Calculated properties

SiMe3F adsorbed on amorphous HfO2 with 6.7 OH per nm², coverage 0.84 per nm², intact by r2SCAN+rVV10 (remark: one small patch, and a learned potential made the glass) -> shortest bond from adsorbate F to surface Hf 2.36 Å, largest-magnitude change in Si-F bond length on adsorption (signed) 0.045 Å